rev-vdW-DF2 gives ML SnS2 atop polar ML CuBiP2S6 (√3×√3 on 1×1 cells, rotated by 30°, the polar layer strained to fit, the polar layer's dipole away from SnS2, which lies on its side without the Cu) (remark: not checked against measurements) an interlayer distance between facing atomic planes of 3.030 Å and a change in electrostatic potential from the vacuum below to the vacuum above of -0.377 V.

LDA gives a bilayer of WSSe (Se-W-S from the bottom) on WSSe (S-W-Se from the bottom) in AbA BcB stacking (at -4% biaxial strain, sites lettered from the bottom, anions in capitals) (remark: not checked against measurements) an interlayer distance between facing atomic planes of 3.211 Å, an electrostatic potential step Δφ across the slab (vacuum above minus below) of -27.1 mV, a wavenumber of the rigid-layer shear mode of 15.4 1/cm, a LB mode frequency (rigid-layer approximation) of 25.3 1/cm, an energy difference between the two topmost valence bands at K of 39 meV and a ΔV (electrostatic potential averaged over atomic sites, top layer − bottom layer) of -23.2 mV.

r²SCAN+rVV10 gives the bilayer with SnSe2 below and ZrSSe above, AbC AcB stacking, ZrSSe layered Se-Zr-S from the bottom (sites lettered from the bottom, anions in capitals, strained to a common lattice) (remark: not checked against measurements) an interlayer distance between facing atomic planes of 3.203 Å, an electrostatic potential step Δφ across the slab (vacuum above minus below) of 114.7 mV, a wavenumber of the rigid-layer shear mode of 12.9 1/cm, a LB mode frequency (rigid-layer approximation) of 29.8 1/cm and an electron transfer from the bottom layer to the top layer of -0.97 ×10¹² cm⁻².

r²SCAN+rVV10 gives a bilayer of HfSSe (Se-Hf-S from the bottom) on SnS2 in AbC AbC stacking (sites lettered from the bottom, anions in capitals, strained to a common lattice) (remark: not checked against measurements) an interlayer distance between facing atomic planes of 3.080 Å, an electrostatic potential step Δφ across the slab (vacuum above minus below) of 62.3 mV, a wavenumber of the rigid-layer shear mode of 17.3 1/cm, a LB mode frequency (rigid-layer approximation) of 30.3 1/cm and an electron transfer from the bottom layer to the top layer of -1.45 ×10¹² cm⁻².

r²SCAN+rVV10 predicts that a bilayer of GaSe-type Ga2SSe (S-Ga-Ga-Se from the bottom) in AbbA BaaB stacking (sites lettered from the bottom, anions in capitals) has an interlayer distance between facing atomic planes of 3.274 Å, a wavenumber of the rigid-layer shear mode of 13.8 1/cm and a LB mode frequency (rigid-layer approximation) of 27.4 1/cm.

LDA gives a bilayer of SnSSe (Se-Sn-S from the bottom) on SnSe2 in AbC AbC stacking (sites lettered from the bottom, anions in capitals, strained to a common lattice) (remark: not checked against measurements) an interlayer distance between facing atomic planes of 2.784 Å, an electrostatic potential step Δφ across the slab (vacuum above minus below) of -299.2 mV, a wavenumber of the rigid-layer shear mode of 21.5 1/cm and a LB mode frequency (rigid-layer approximation) of 30.0 1/cm.

LDA predicts that a bilayer of GaSe-type GaInS2 (S-Ga-In-S from the bottom) on SnS2 in AbC AccA stacking (sites lettered from the bottom, anions in capitals, strained to a common lattice) (remark: not checked against measurements) has an interlayer distance between facing atomic planes of 2.895 Å, an electrostatic potential step Δφ across the slab (vacuum above minus below) of -308.4 mV, a wavenumber of the rigid-layer shear mode of 18.4 1/cm and a LB mode frequency (rigid-layer approximation) of 31.9 1/cm.

r²SCAN+rVV10 predicts that a bilayer of GaSe-type GaInS2 (S-In-Ga-S from the bottom) on PtSe2 in AbC AccA stacking (sites lettered from the bottom, anions in capitals, strained to a common lattice) (remark: not checked against measurements) has an interlayer distance between facing atomic planes of 3.066 Å, an electrostatic potential step Δφ across the slab (vacuum above minus below) of 497.0 mV, a wavenumber of the rigid-layer shear mode of 15.0 1/cm, a LB mode frequency (rigid-layer approximation) of 25.5 1/cm and an electron transfer from the bottom layer to the top layer of -2.45 ×10¹² cm⁻².